Computed values

| formula | symmetry | case | method | hydrostatic tensile stress (at 12% mean linear strain) [GPa] | hydrostatic tensile stress (at 14% mean linear strain) [GPa] | hydrostatic tensile stress (at 16% mean linear strain) [GPa] | hydrostatic tensile stress (at 18% mean linear strain) [GPa] | hydrostatic tensile stress (at 20% mean linear strain) [GPa] |
|---|---|---|---|---|---|---|---|---|
| tetragonal TaAl3 | I4/mmm, tetragonal | D0₂₂ structure, hydrostatic tension | r²SCAN | 23.9 | 24.5 | 24.6 | 24.3 | 23.6 |